Within transition-state theory on r2SCAN+rVV10, the etch step (*O)3SiF + H2S(g) → (*O)2SiF(SH) + *OH (H2S breaking the Si-O back bond) on α-cristobalite SiO₂(101) surface with 4.9 single silanols/nm² (1.63 nm² cell) (remark: this method missed its lab check on barriers) is found to have a log10 reaction rate (s⁻¹ per free site, from gas, 1 Torr, 25 °C) of -23.0, a log10 reaction rate (s⁻¹ per free site, from gas, 1 Torr, 250 °C) of -12.3, a log10 reaction rate (s⁻¹ per free site, from gas, 1 Torr, 600 °C) of -6.5, a log10 of the rate constant in s⁻¹ for passage from the adsorbed state through the TS at 25 °C of -20.3, a log10 of the rate constant in s⁻¹ for passage from the adsorbed state through the TS at 250 °C of -6.6 and a log10 of the rate constant in s⁻¹ for passage from the adsorbed state through the TS at 600 °C of 0.6.